Q: What does r²SCAN+rVV10 give for Cu2MnWTe5 (#5)?
A: The E_f is -0.15 eV atom⁻¹.

Task: estimate the r2SCAN result for MgB2O4 (#15).
Answer: E_f -2.62 eV atom⁻¹

Task: estimate the r²SCAN+rVV10 result for Y2ScNi2Bi5 (#11).
Answer: E_f -0.61 eV atom⁻¹

Task: estimate the r2SCAN result for MgCuZn3 (#194).
Answer: E_f 0.00 eV atom⁻¹

Q: What does r2SCAN give for Ca3FeO4 (Pmmm)?
A: The E_f is -2.72 eV atom⁻¹.

Q: What does r2SCAN give for Cu2MoO4(O2) (#13)?
A: The E_f is -1.14 eV atom⁻¹.

Q: What does r2SCAN give for CoNi (#187)?
A: The E_f is 0.01 eV atom⁻¹.

Q: What does r²SCAN+rVV10 give for Zr2S5 (#63)?
A: The E_f is -1.53 eV atom⁻¹.

Q: What does r2SCAN give for MgZn3O4 (#121)?
A: The E_f is -1.93 eV atom⁻¹.

Q: What does r²SCANh give for Li3Mg3AlP4 (F-43m)?
A: The E_f is -0.87 eV atom⁻¹.

Q: What does r2SCAN give for La2CuSiN4 (I-4)?
A: The E_f is -0.94 eV atom⁻¹.

Task: estimate the r²SCAN+U result for Ti2Si2O7 (#12).
Answer: E_f -3.15 eV atom⁻¹

Q: What does r2SCAN give for W5Mo (#65)?
A: The E_f is 0.01 eV atom⁻¹.

Task: estimate the r²SCAN+rVV10 result for V2O5 (#11).
Answer: E_f -2.48 eV atom⁻¹
In experiments on V2O5 (orthorhombic, Pmmn), the formation enthalpy is -1558 kJ/mol (298 K).

Q: What does r²SCAN+rVV10 give for ScHg2Sn (#139)?
A: The E_f is -0.27 eV atom⁻¹.

Q: What does r2SCAN give for Ag3VO4 (#18)?
A: The E_f is -1.22 eV atom⁻¹.

Task: estimate the r2SCAN result for Ho8Ir24B5 (#166).
Answer: E_f -0.74 eV atom⁻¹

Q: What does r2SCAN give for Li2TcCl6 (#162)?
A: The E_f is -1.44 eV atom⁻¹.

Q: What does r²SCAN+U give for Mn2SiO6 (#58)?
A: The E_f is -2.20 eV atom⁻¹.

Task: estimate the r²SCAN+rVV10 result for WSe5 (#2).
Answer: E_f -0.27 eV atom⁻¹

Task: estimate the r²SCAN+rVV10 result for BiPtGaSe4 (#12) (ISPIN = 1).
Answer: E_f -0.47 eV atom⁻¹

Q: What does r²SCAN+rVV10 give for La2FeTe4 (#2)?
A: The E_f is -1.25 eV atom⁻¹.

Task: estimate the r²SCAN+U+rVV10 result for Co2B6O9ClF2(NO3) (#148).
Answer: E_f -2.06 eV atom⁻¹

Task: estimate the r2SCAN result for TiTaMn2Ge2 (P-62m).
Answer: E_f -0.46 eV atom⁻¹